DFT results

At the r²SCAN level, the Cd_Na defect in sodium indium germanide NaInGe (space group F4̄3m) (1 in every 8 substituted) shows a unit-cell parameter a of 6.632 Å, a ⟨d_NN⟩ (dopant site, 4-fold coordination) of 2.803 Å and a relative change in mean atomic volume of 1.425 %. At the r²SCAN level, the H_O defect (6-fold site) in barium magnesium oxide BaMgO₂ (space group P4/nmm) (1 in every 16 substituted) shows a unit-cell parameter a of 3.941 Å, a lattice constant c of 7.817 Å, an average distance from the dopant site to its nearest neighbor of 2.014 Å and a relative change in mean atomic volume of 0.511 %. According to r²SCAN, Hg₃S₂Se (space group Cc) has a unit-cell parameter a of 7.359 Å, a unit-cell parameter b of 12.77 Å and a lattice constant c of 7.356 Å. At the GGA-PBEsol level, the Mn_Sc defect in NiAs-type scandium monotelluride (1 in every 18 substituted) shows a unit-cell parameter a of 4.060 Å, a lattice constant c of 6.851 Å, a ⟨d_NN⟩ (dopant site, 6-fold coordination) of 2.838 Å and a relative change in mean atomic volume of -0.332 %. At the r²SCAN level, the Hf-Co compound Hf₃Co (space group Cmcm) shows a unit-cell parameter a of 3.221 Å, a unit-cell parameter b of 10.81 Å and a lattice constant c of 8.781 Å. At the r²SCAN level, Ge substituting for Pt in Pt2CuAl (space group P4/mmm) (1 in 16) shows a unit-cell parameter a of 3.929 Å, a lattice constant c of 3.584 Å, a ⟨d_NN⟩ (dopant site, 12-fold coordination) of 2.708 Å and a relative change in mean atomic volume of 0.582 %. According to r²SCAN, P substituting for Si (site 2 of 9) in GeSi9C2 (space group Pmm2) (1 in 36) has a unit-cell parameter a of 3.602 Å, a unit-cell parameter b of 3.608 Å, a lattice constant c of 15.20 Å, a ⟨d_NN⟩ (dopant site, 4-fold coordination) of 2.286 Å and a relative change in mean atomic volume of -0.560 %. According to HSE06+D3, the Cl_Br defect (1-fold site) in NbOBr₃ (niobium oxide tribromide) (space group P4̄2₁m) (1 in every 24 substituted) has a unit-cell parameter a of 11.85 Å, a lattice constant c of 3.909 Å, an average distance from the dopant site to its nearest neighbor of 2.272 Å and a relative change in mean atomic volume of -0.304 %.